Simulation summary

With r2SCAN+rVV10, we obtain for K2TlAgBr5 (space group Cmc2_1, #36) an energy above the convex hull of 47 meV/atom, an E_coh of 2.83 eV per atom, a mass per unit volume of 4.69 g/cm^3 and a formation energy per atom including spin-orbit coupling of -1.169 eV per atom. With r2SCAN+U, we obtain for TlHg2UI6 (space group R-3, #148) a ΔH_f of -0.64 eV per atom. Calculations on C14H13N3O2 (space group P-1, #2) with DFT-HSE06 yield a calculated direct gap E_g^dir of 4.47 eV and a calculated band-gap energy (incl. SOC) of 4.47 eV. With DFT-r2SCAN, we obtain for ScCoSn (space group Pnma, #62) a ⟨q_Bader⟩(Sc) of 1.52 e, a ⟨q_Bader⟩(Co) of -0.68 e and a ⟨q_Bader⟩(Sn) of -0.84 e. Calculations on La3Mg2Zn9 (space group Immm, #71) with DFT-r2SCAN yield a L* (CIELAB colour) of 83, a redness (a*) of 0.00, a CIELAB yellow-blue coordinate b* of -1 and a C*_ab of 1. Calculations on GaVSe3 (space group P2_1/m, #11) with r2SCAN+rVV10 shifted to the HSE06 gap yield a refractive index n along [010] at λ = 589 nm of 2.01, an index of refraction at 589 nm for light polarized 16° from the c-axis of 2.40 and an index of refraction at 589 nm along a principal axis tilted 22° from a of 3.34. Calculations on LaPt2Ge (space group Cmcm, #63) with DFT-r2SCAN yield an atomic volume of 20.7 A^3/atom. Calculations on Sc2PtGa3 (space group Pmm2, #25) with DFT-r2SCAN yield an atomic volume of 17.6 A^3/atom. Calculations on C17H17N3O4 (space group P1, #1) with r2SCAN+rVV10 yield an effective mass of holes at an angle of 11° to [1−1−1] of 1.6 m_e, an effective mass of holes at an angle of 9° to [101] of 3.2 m_e and an effective mass of holes at 20° to the ac-plane normal of 3.7 m_e. With DFT-r2SCAN, we obtain for cubic perovskite CsEuF3 a ⟨q_Bader⟩(Cs) of 0.90 e, a ⟨q_Bader⟩(Eu) of 1.68 e and a ⟨q_Bader⟩(F) of -0.86 e. Calculations on InICl2 (space group C2/m, #12) with DFT-HSE06 yield a calculated E_g of 3.37 eV. With r2SCAN+U, we obtain for TlMg4Mn6O15 (space group R32) a magnetisation μ_0M of 0.86 T. Calculations on Pd3AuSb6Te2 (space group R-3, #148) with DFT-r2SCAN yield a bulk modulus K of 88 GPa. With DFT-r2SCAN, we obtain for Y5AgZn4 (space group P4/mmm, #123) a position of the reflectivity dip of 400 nm and a reflectance R(λ_dip) of 43 %. Calculations on Sm2Co5Ga2 (space group R-3m) with DFT-r2SCAN yield a Drude plasma frequency of 1.96 eV, a √⟨v_F²⟩ of 1.98 ×10⁵ m/s, a ρ_0λ product of 28.7 ×10⁻¹⁶ Ω m², a lowest plasma frequency ω_p of 1.82 eV, an ω_p,max of 2.21 eV and a ρ × λ (best axis) of 23.2 ×10⁻¹⁶ Ω m². With DFT-r2SCAN, we obtain for Na2HfTeO6 (space group R-3) an electron DOS effective mass of 1.1 m_e, a conduction-band effective DOS at room temperature of 2.9e+19 cm^-3, an energy offset of the second conduction band from the first of 2.58 eV, a hole effective mass m_h* of 3.4 m_e, an effective hole mass for density of states calculations of 6.4 m_e and a valence-band effective DOS at room temperature of 4e+20 cm^-3. Calculations on CoMn2RuN4 (space group P1, #1) with DFT-r2SCAN yield an atomic volume of 10.6 A^3/atom. Calculations on Sr2Au4SnSb3 (space group P-4m2, #115) with r2SCAN+rVV10 yield a DOS(E_F) of 0.34 per eV per atom. Calculations on KAs2F7 (space group P2_1/c, #14) with r2SCAN+rVV10 yield a K 3p orbital occupancy per atom of 6.0, a centroid of the occupied K 3p PDOS (E_VBM = 0) of -10.42 eV, an As 4s orbital occupancy per atom of 1.6, a centroid of the occupied As 4s PDOS (E_VBM = 0) of -6.39 eV, an As 4p orbital occupancy per atom of 1.3 and a centroid of the occupied As 4p PDOS (E_VBM = 0) of -4.16 eV. With DFT-r2SCAN, we obtain for TaVGaC (space group P6_3mc, #186) an unscreened Drude plasma energy of 4.09 eV, a smallest principal Drude plasma energy ħω_p of 2.75 eV, an energy of the lowest-lying plasmon of 20.29 eV, an opaque-surface solar absorptance α_sol of 47 %, a light transmittance τ_v of a 10 nm layer of 24 % and a spectral extent of optical hyperbolicity of 0.00 eV. With DFT-r2SCAN, we obtain for HfTaPt4 (space group C2/m, #12) a Hf 5d orbital occupancy per atom of 2.9, a centre of gravity of the occupied Hf 5d states with respect to the Fermi energy of -3.08 eV, a Ta 5d orbital occupancy per atom of 3.8, a centre of gravity of the occupied Ta 5d states with respect to the Fermi energy of -3.35 eV, a Pt 5d orbital occupancy per atom of 8.9 and a centre of gravity of the occupied Pt 5d states with respect to the Fermi energy of -3.35 eV. Calculations on NiRh18Zn10B8 (space group P4/mbm, #127) with DFT-r2SCAN yield a net magnetization of 0.05 Bohr magnetons per atom. Calculations on Ba2CuO3 (space group Immm, #71) with DFT-r2SCAN yield an electron DOS effective mass of 5.0 m_e, a conduction-band effective DOS at room temperature of 2.8e+20 cm^-3, a splitting between the lowest CB and the next like-spin CB of 0.90 eV, a hole effective mass m_h* of 0.67 m_e, an effective hole mass for density of states calculations of 2.7 m_e and a valence-band effective DOS at room temperature of 1.1e+20 cm^-3. With DFT-r2SCAN, we obtain for Au6ZnAl (space group P-6m2, #187) a first-neighbor distance r(Au–Au) of 2.81 Å, a shortest Au–Al distance of 2.85 Å and a shortest Au–Zn distance of 2.86 Å.